Computed values

Task: estimate the DFT (r2SCAN) result for Ba3SbBO3 (P63/mmc).
Answer: calculated E_gap 1.95 eV